Simulation summary

When GeMnO3 in R-3 is calculated with r2SCAN meta-GGA, the maximum local spin moment is 2.825 μ_B. Experimentally, GeMnO3 (orthopyroxene (enstatite type), Pbca) has an ordered moment of 4.37 μB (for Mn, 1.1 K, first Mn sublattice, neutron diffraction).